Computed values

1. trigonal W2MoO6 in P-31m: hybrid DFT (HSE06) formation energy -1.69 eV/atom
2. orthorhombic GeSSe in Ima2: r²SCAN+rVV10 formation energy -0.34 eV/atom
3. orthorhombic Zr2Co2Li in Immm: RPA@r²SCAN formation energy -0.08 eV/atom
4. cubic NbC in F-43m: OFR2 formation energy -0.13 eV/atom [measured: NbC (Fm-3m): formation enthalpy = -140.7 kJ/mol (298 K)]
5. tetragonal GeSb2S4 in I-4m2: DFT-PBEsol formation energy -0.20 eV/atom
6. Sn5Ge10Si in P3m1: DFT (r2SCAN) formation energy 0.09 eV/atom
7. hexagonal TaSiSe2 in P63/mmc: DFT (r2SCAN) formation energy -0.30 eV/atom
8. monoclinic Fe4B3 in C2/c: MACE-MPA-0 (machine-learned potential) formation energy -0.32 eV/atom